formula, symmetry, system, theory, remark, energy of substitution [eV]
GeSi5C5Sn, P3, "Al substituting for Si (site 1 of 3), 1 in 15", r²SCAN, -, 1.0
La2ScRh4Ge3, C222, "Zn substituting for Ge (5-fold site), 1 in 9", HSE06, doubtful: this method may have relaxed the cell to another structure than the given one, 1.2
La2Ir4InGa3, P-4m2, "substitutional Pb on the In site (Pb_In), 1 in 4", PBEsol, -, 0.8
Ta2WMoS8, Imm2, "substitutional P on the S site (P_S) (site 3 of 4), 1 in 16", r²SCAN, doubtful: it includes the strain energy of another functional's geometry, 2.2
WAs2, C2/m, "substitutional N on the As site (N_As) (6-fold site), 1 in 24", PET-MAD-S 1.6 (machine-learned potential), -, 1.1
Ta4GaTe4Se4, F-43m, "substitutional Pb on the Ga site (Pb_Ga), 1 in 4", r²SCAN, -, 1.9
Ca6Sn2NS, Fm-3m, "substitutional Na on the Ca site (Na_Ca), 1 in 18", PET-OMAD-S (machine-learned potential), -, 1.7
Ga3Al4N7, C2/m, "substitutional Pb on the Al site (Pb_Al) (site 2 of 2), 1 in 16", r²SCAN, -, 8.6